{"compound": "aminated monoclinic HfO2(001), with 3.8 bridging NH2 and 3.8 bridging OH per nm²", "system": "HfCl4 adsorbed, 1.06 nm² cell, gas at 10 Pa", "method": "transition-state theory on ωB97M-V//r2SCAN+rVV10", "remark": "not checked against measurements; the slab has a lower form", "base-10 logarithm of the equilibrium fractional coverage of the intact adsorbate at 250 °C, without reactions": 0.0}
{"compound": "bare TiN(100) slab", "system": "bis(ethylcyclopentadienyl)ruthenium adsorbed on a full inhibitor layer of 1,3-diisopropylimidazol-2-ylidene (bound by IiPr → C9H15N2* + ½ H2; 1.7 per nm²), A = 1.78 nm², P = 10 Pa", "method": "transition-state theory on optB88-vdW//r2SCAN+rVV10", "remark": "not checked against measurements; with estimated vibrations", "base-10 logarithm of the equilibrium fractional coverage of the intact adsorbate at 250 °C, without reactions": -4.0}
{"compound": "β-Si3N4(0001) with 6.0 Si-H/nm² and 6.0 NH/nm²", "system": "bis(cyclopentadienyl)ruthenium adsorbed, A = 1.50 nm², P = 10 Pa", "method": "transition-state theory on HSE06-D3(BJ)//r2SCAN+rVV10", "remark": "not checked against measurements", "base-10 logarithm of the equilibrium fractional coverage of the intact adsorbate at 250 °C, without reactions": -6.2}
{"compound": "amorphous Al2O3 surface bearing 7.2 OH groups per nm²", "system": "MoCl5 adsorbed on a full inhibitor layer of 1,2-ethanedithiol (bound by ethanedithiol + OH* → C2H5S2* + H2O; 2.7 per nm²), A = 1.11 nm², P = 10 Pa", "method": "transition-state theory on HSE06-D3(BJ)//r2SCAN+rVV10", "remark": "not checked against measurements; one patch of a glass that a learned potential made; the reference layer relaxed to a lower form; the slab has a lower form; with estimated vibrations", "base-10 logarithm of the equilibrium fractional coverage of the intact adsorbate at 400 °C, without reactions": -3.7}